Calculated properties

RPBE predicts that Nb at the Σ3 (110) twist grain boundary in bcc Mo (one solute atom per 0.84 nm²) (remark: the same calculation in r2SCAN missed its lab check) has a segregation energy at the most stable site, relative to a substitutional site in bulk Mo (negative = favorable segregation) of 0.05 eV.